First-principles data

Task: estimate the HSE06 hybrid DFT result for V3AlO6F2 in Pmma (temperature: 300) (remark: without scattering by spins).
Answer: lattice thermal conductivity (LTC) along the highest-LTC direction, HSE06-BTE, 300 K 33.36 W m⁻¹ K⁻¹, mean phonon thermal conductivity κ_ph at room temperature for isotopically pure material (Boltzmann transport, HSE06) 19.25 W m⁻¹ K⁻¹, κ_ph(300 K) along a from HSE06 Boltzmann transport calculations 19.94 W m⁻¹ K⁻¹, κ_L along b at room temperature (BTE, HSE06) 33.36 W m⁻¹ K⁻¹ and c-axis lattice thermal conductivity at room temperature from the Boltzmann transport equation with HSE06 4.32 W m⁻¹ K⁻¹

Q: What does HSE06 hybrid DFT give for Be7SiN6 in Pmm2 (temperature: 300)?
A: The lattice thermal conductivity (LTC) along the highest-LTC direction, HSE06-BTE, 300 K is 64.99 W m⁻¹ K⁻¹, the mean phonon thermal conductivity κ_ph at room temperature for isotopically pure material (Boltzmann transport, HSE06) is 46.69 W m⁻¹ K⁻¹, the Γ_4ph/Γ_total of heat-carrying modes (300 K, BTE, HSE06) is 3.8 %, the Λ_50 at room temperature (phonon BTE, HSE06) is 53.6 nm, the κ_ph(300 K) along a from HSE06 Boltzmann transport calculations is 64.99 W m⁻¹ K⁻¹ and the κ_L along b at room temperature (BTE, HSE06) is 34.08 W m⁻¹ K⁻¹.